First-principles data

1. O vacancy with added Cl near the amorphous La2O3/amorphous SiO2 interface, 1.8 Å into the amorphous La2O3 from interface 1: DFT (r2SCAN) (remark: one site in one model; the glass itself may hold the carrier; includes a wider rearrangement of the stack; the same calculation in HSE06 missed its lab check) trap energy E_T − E_V for the +1/0 transition, with respect to the a-La2O3 valence band 3.71 eV
2. t-phase ZrO2 (P42/nmc) doped with 6.25% Y (cation-site basis) and 3.12% H (anion-site basis), stress-free, one quasi-random Zr30Y2O62H2 cell: DFT (LDA) (remark: not checked against measurements) shortest cell edge in the pseudocubic setting 5.041 Å, intermediate edge length of the pseudocubic cell 5.048 Å, long-axis lattice parameter of the pseudocubic cell 5.107 Å
3. adsorbate-free W(110), C atom (in CH3; bonded to 3 H, and to 3 W of the surface) of reacted SiMe3(NHSiMe3) (split into C5H16NSi2 (on W) and CH3 (on W)), coverage 0.88 per nm²: RPBE ΔSCF on r2SCAN+rVV10 geometries (remark: not checked against measurements; other products may be lower) core-level C 1s binding-energy shift (relative to C bonded to 3 H and Si in gaseous SiMe3(NHSiMe3), after adding the adsorbate-free surface's work function) -0.41 eV
4. amorphous Ni50Zr50 with one Zr atom replaced by V, mean over sites: DFT (r2SCAN) (remark: a learned potential made the glass) atoms-in-molecules (AIM) charge on V 0.56 e, Bader volume of V 13.9 Å^3, magnetic moment of the vanadium atom, m(V) 1.90 Bohr magnetons, nearest-neighbor distance of V 2.46 Å
5. 2H-MoS2 (P63/mmc) substitutionally doped with antimony to 7.7×10²⁰ cm⁻³ (2.08% of the sulfur sites), bulk layered crystal, periodic array of neutral dopants, at the undoped r2SCAN+rVV10 lattice, no spin-orbit coupling: LAK on r2SCAN+rVV10 geometries (remark: not checked against measurements) shift of the lowest split CBM level upon doping -0.007 eV, spectral weight carried by the lowest level arising from the conduction-band-edge splitting 86 %, conduction band edge shift ΔE_c on doping (second-lowest split level) 0.112 eV, unfolded spectral weight of the second-lowest component of the split conduction band minimum 9 %
6. InGaZnO4 in a low-density amorphous state at 4.75 g/cm³, O atom (neighbours Ga at 1.87 Å (which has 4 O), In at 2.07 Å (5 O), In at 2.24 Å (6 O); 1.81 Å from the defect) at an O vacancy (charge +2; the missing O was bonded to 2 In and 1 Ga; nearest metals Ga at 2.1 Å, In at 2.3 Å, In at 3.2 Å, In at 3.2 Å and Zn at 4.0 Å), 1 eV broadening, energy scale calibrated to ZnO's measured peak: r2SCAN with half a core hole (remark: not checked against measurements; a learned potential made the glass; includes a lasting rearrangement of the glass) O K-edge XANES peak height (absolute cross section, peak 1 of 3) 1.08 Mb, cross section at the 2nd of 3 maxima in the O K-edge NEXAFS 1.16 Mb, O K-edge XAS peak height (absolute cross section, 3rd of 3 peaks) 0.79 Mb
7. monoclinic HfO2 (P21/c), W_Hf-V_O complex, on the O site with 3 Hf neighbours at a mean 2.08 Å, net spin 1 μB at charge +3 and 2 μB at charge +2: HISS (remark: the spin is unsure; the pair isn't bound at some charges; such values missed their lab check) vertical PL energy, conduction band electron captured by the defect at q = +3 2.11 eV, vertical photoionization energy for electron emission from charge state +2 4.42 eV
8. Ti on Mo's site in free-standing monolayer MoS2 (2H) under 2% biaxial compression: hybrid DFT (HSE06) (remark: the spin is unsure; such sites, shapes and spins missed their lab check) net spin polarization N_↑ − N_↓ in the +1 charge state 3 Bohr magnetons, net spin polarization N_↑ − N_↓ in the 0 charge state 2 Bohr magnetons